With vdW-DF-cx, we obtain for Mg2SSe [R-3m] a volume of 19 Å^3/atom.
Calculations on TiFe$_2$BaO$_6$ [R3, No. 146] with PBEsol yield a volume of 11 Å^3/atom.